karrooite (magnesium dititanate) [Cmcm], iridium replacing magnesium, 1-in-6 replacement by SevenNet-l3i5 (machine-learned potential) => substitution energy 7.3 eV
hexagonal MgNiP [P6$_{3}$/mmc], sulfur replacing phosphorus, 1-in-8 replacement by rVV10 (remark: doubtful: it includes the strain energy of another functional's geometry) => substitution energy -0.6 eV
orthorhombic silver thiophosphate (Ag$_{3}$PS$_{4}$) [Pmn2$_{1}$], rhodium replacing phosphorus, 1-in-4 replacement by SevenNet-0 (machine-learned potential) => substitution energy 1.0 eV
orthorhombic NaLi$_{2}$AsO$_{4}$ [Pmn2$_{1}$], phosphorus replacing oxygen (site 2 of 3), 1-in-16 replacement by MACE-MPA-0 (machine-learned potential) => substitution energy 5.2 eV
cubic Y$_{4}$AsSe$_{3}$ [Pm$\bar{3}$m], tellurium replacing selenium, 1-in-12 replacement by GGA-PBEsol => substitution energy 1.2 eV
tetragonal Ga$_{8}$PAs$_{7}$ [I$\bar{4}$2m], indium replacing gallium (next to 3 As and 1 P), 1-in-16 replacement by GGA-PBEsol => substitution energy 0.4 eV
tetragonal Ti$_{4}$MoCu$_{3}$ [P4/mmm], niobium replacing molybdenum, 1-in-4 replacement by GGA-PBEsol => substitution energy 0.5 eV
orthorhombic Ti$_{2}$Co$_{3}$Al [Cmmm], molybdenum replacing titanium, 1-in-8 replacement by MACE-MPA-0 (machine-learned potential) (remark: doubtful: it relaxed to a cell whose proportions differ from the given one's by over 8%) => substitution energy 1.5 eV
orthorhombic YScPd [Pnma], cobalt replacing palladium, 1-in-8 replacement by MACE-MPA-0 (machine-learned potential) => substitution energy 1.2 eV
Mo4S4Se3Te [P1], P substituting for S (site 1 of 4), 1 in 8 by r²SCAN+D3(BJ) => substitution energy 1.5 eV
monoclinic hafnium trisulfide (HfS$_{3}$) [P2$_{1}$/m], lutetium replacing hafnium, 1-in-8 replacement by DFT-LDA (remark: doubtful: it includes the strain energy of another functional's geometry) => substitution energy 0.7 eV
monoclinic LaTaN$_{2}$O [P2$_{1}$/m], germanium replacing nitrogen (4-fold site), 1-in-12 replacement by GGA-PBEsol => substitution energy 4.4 eV
V3B2 [P4/mbm], In substituting for V (6-fold site), 1 in 18 by MS1 (remark: doubtful: it includes the strain energy of another functional's geometry) => substitution energy 4.9 eV
2H-TaS2 [P63/mmc], La substituting for Ta, 1 in 8 by TM (remark: doubtful: it includes the strain energy of another functional's geometry) => substitution energy 1.3 eV
Mg3Zn5S5Te3 [P3m1], Ga substituting for Zn (site 5 of 5), 1 in 15 by GGA-PBEsol => substitution energy 1.0 eV
3R-molybdenum disulfide, yttrium replacing molybdenum, 1-in-12 replacement by r²SCAN+D3(BJ) => substitution energy 0.5 eV
trigonal Sn$_{2}$Pt$_{2}$S$_{5}$Se$_{3}$ [P3m1], gallium replacing platinum (next to 6 S), 1-in-6 replacement by vdW-DF2 => substitution energy -0.1 eV
tetragonal PdAl$_{5}$ [I4/mcm], gallium replacing aluminum (9-fold site), 1-in-40 replacement by HSE => substitution energy 0.0 eV
cubic BaIrP [P2$_{1}$3], sulfur replacing phosphorus, 1-in-8 replacement by HSE => substitution energy 0.0 eV
trigonal Hf$_{3}$ZrSSe$_{7}$ [P3m1], tellurium replacing selenium (site 7 of 7), 1-in-21 replacement by r²SCAN+rVV10+SOC (remark: doubtful: it includes the strain energy of another functional's geometry) => substitution energy 0.9 eV
monoclinic CsHF [C2/m], potassium replacing cesium, 1-in-8 replacement by SOGGA => substitution energy 0.1 eV
SrPt2In2 [P-1], Ga substituting for In (4-fold site), 1 in 12 by MACE-MPA-0 (machine-learned potential) => substitution energy -0.2 eV
CuZn2GaTe4 [I-42m], Sb substituting for Te, 1 in 16 by r²SCAN+D3(BJ)+SOC (remark: doubtful: it includes the strain energy of another functional's geometry) => substitution energy 1.1 eV
tetragonal Ga$_{4}$Al$_{2}$P$_{3}$As$_{3}$ [P$\bar{4}$m2], indium replacing gallium (site 1 of 2), 1-in-16 replacement by r²SCAN+D3(BJ) (remark: doubtful: it includes the strain energy of another functional's geometry) => substitution energy 0.4 eV